First-principles data

Hf2TaC3 in P-3m1 by MS0 → ΔHf -0.83 eV atom⁻¹